First-principles data

optB88-vdW//r²SCAN+rVV10 predicts that the reaction HfCl4 → HfCl3* + Cl* at a full inhibitor layer of acetic acid (bound by AcOH → C2H3O* + O* + ½ H2; 3.9 per nm²) on bare Mo(110) (1.54 nm² cell) (remark: not checked against measurements) has a ΔEr for forming the adsorbed products from the non-interacting reactants of -2.20 eV.

r²SCAN+rVV10 predicts that a surface O atom (bonded to 3 Sn, and to Hf of the adsorbate; 1.3 Å below the adsorbate-free surface's top heavy atom) beside the adsorbed product of the step HfCl4 → HfCl3* + Cl* on pristine rutile SnO2(110) (θ = 0.78 nm⁻²) (remark: the product may have lower forms) has a smallest bond length d(O–Sn) of 2.12 Å, a longest O–Sn bond of 2.15 Å and a d(O–Hf_ads) of 2.41 Å.

r²SCAN+rVV10 predicts that the reaction O-H* + SiCl4 → O-SiCl3* + HCl (first ligand exchange) on hydroxylated monoclinic-phase ZrO2 (-111), bridging OH site density 4.5 per nm² (1.33 nm² surface cell) (remark: this method missed its lab check on barriers; the products lie above the transition state; the saddle covers only part of the step) has an activation energy with respect to the adsorbed reactant of 0.67 eV, an apparent barrier referenced to separated reactants of -1.24 eV and a maximum uphill energy along the full pathway through desorption, from any state to any later one of 0.77 eV.

DD-RSH-CAM gives O on N's site in BN in F-43m (remark: a lower state may be missing; this method missed its lab check) a transition level ε(+/−) measured from the VBM of 5.88 eV and a transition level ε(+/−) measured down from the CBM of 0.67 eV.